Within vdW-DF2, the Ti(Ta) defect in TaRhAl2 (space group #123) (1 in 8) (remark: doubtful: it includes the strain energy of another functional's geometry) is found to have a substitution energy of -0.43 eV.
Within GAM, the Sn(Sb) defect (next to 3 Al and 1 Ga) in Ga3Al5As6Sb2 (space group #8) (1 in 6) (remark: doubtful: it includes the strain energy of another functional's geometry) is found to have a substitution energy of 1.08 eV.
Within DFT-HSE06, the Cd(Pd) defect in Pd2AuAl (space group #123) (1 in 16) (remark: doubtful: it includes the strain energy of another functional's geometry) is found to have a substitution energy of 1.38 eV.
The Na(Hf) defect in HfZrSn (space group #157) (1 in 9) was studied in DFT-r2SCAN, where its substitution energy equals 1.50 eV.
The B(C) defect (site 1 of 2) in Ti8C4N3O (space group #166) (1 in 8) was studied in DFT-PBEsol, where its substitution energy equals 1.15 eV.
Within PET-OMat-S (machine-learned potential), the B(C) defect (next to 3 Ta and 3 V) in Ta3V2C5 (space group #12) (1 in 15) is found to have a substitution energy of 0.10 eV.
Within DFT-PBEsol, the Se(Ru) defect in Ca2Ru2O7 (space group #141) (1 in 8) is found to have a substitution energy of 1.31 eV.
Within DFT-HSE06, the Si(In) defect in Sr3InO (space group #221) (1 in 7) (remark: doubtful: it includes the strain energy of another functional's geometry) is found to have a substitution energy of -0.03 eV.
Within PBEsol+D3(BJ), the Sn(Ga) defect (site 4 of 4) in Ga4Al2P3Sb3 (space group #156) (1 in 12) (remark: doubtful: it includes the strain energy of another functional's geometry) is found to have a substitution energy of 0.80 eV.
Within PET-OMAD-S (machine-learned potential), the Ag(Zn) defect in Ca3Mg7Zn2 (space group #166) (1 in 8) is found to have a substitution energy of -0.17 eV.
The Y(Hf) defect in half-Heusler HfIrSb (1 in 16) was studied in DFT (LDA) (remark: doubtful: it includes the strain energy of another functional's geometry), where its substitution energy equals 0.26 eV.
The Zn(Ni) defect in ZrNi2Si2 (space group #139) (1 in 10) was studied in DFT-r2SCAN, where its substitution energy equals 1.15 eV.